Computed values

According to SevenNet-0 (machine-learned potential), ScInGa2S6 (R3) (remark: without LO-TO splitting) has a highest zone-center phonon of 318 cm-1.